Computed values

| Formula | Symmetry | Case | Theory | Remark | Result |
|---|---|---|---|---|---|
| Al$_{11}$Co$_{7}$Ge | P1, #1 | close pair | PET-OMAD-S (machine-learned potential) | - | interaction energy of the pair (negative for attraction) 0.339 eV |
| Al$_{5}$Ni$_{4}$Ru | C2/m, #12 | (110) face, 7.7 Å film | r2SCAN meta-GGA | - | work function 4.63 eV |
| HfV2MoO6 | R3 | - | HSE06 hybrid DFT | doubtful | largest spin moment on one atom 2.308 μB |
| ScZr8 | - | (001) film, about 9 Å thick, with Lu for the outermost Sc | r2SCAN meta-GGA | - | work function 3.76 eV |